DFT results

Q: What does r2SCAN+rVV10 give for Gd2O3(110) on top of Dy2O3(110)?
A: The work of interfacial separation is 3.12 J m-2, the smallest cross-interface atomic separation is 2.25 Å and the interfacial dipole energy is -0.34 eV.

Task: estimate the r2SCAN+rVV10 result for Al(111) on Al-ended AlB2(0001) (aluminium diboride structure).
Answer: work of separation (WoS) 1.99 J m-2, effective work of adhesion min(W_sep, 2γ_metal) 1.99 J m-2, Young's contact angle 21 deg and interfacial distance 2.35 Å

Q: What does r2SCAN+rVV10 give for P63/mmc PdTe(10-10) on P42/mnm RuIn3(101) (remark: this method failed a lab check: work of separation)?
A: The work of interfacial separation is 1.83 J m-2.

Task: estimate the r2SCAN+rVV10 result for Fm-3m PbSe(100) on I4/mmm Sr3Ti2O7(001).
Answer: work of interfacial separation 0.54 J m-2, smallest cross-interface atomic separation 2.27 Å and interfacial dipole energy 1.38 eV

Task: estimate the r2SCAN+rVV10 result for NdHg(110) on top of Bi3Se4(0001).
Answer: work of interfacial separation 1.88 J m-2, smallest cross-interface atomic separation 2.70 Å and contact potential difference Φ(NdHg) − Φ(Bi3Se4) -1.21 eV

Task: estimate the r2SCAN+rVV10 result for Si3Ge(112) [diamond structure (110)] on top of BiFeO3(11-20).
Answer: work of interfacial separation 2.43 J m-2, smallest cross-interface atomic separation 1.66 Å and interfacial dipole energy 0.42 eV

Q: What does r2SCAN+rVV10 give for Ca4Sb2O(001) on top of trigonal Si3N4(10-10)?
A: The work of interfacial separation is 1.85 J m-2, the smallest cross-interface atomic separation is 2.26 Å and the interfacial dipole energy is -0.37 eV.

Task: estimate the r2SCAN+rVV10 result for Pbam Bi2Al4O9(010) on P4/nmm BiOF(001).
Answer: work of interfacial separation 0.21 J m-2, smallest cross-interface atomic separation 2.64 Å and interfacial dipole energy 0.00 eV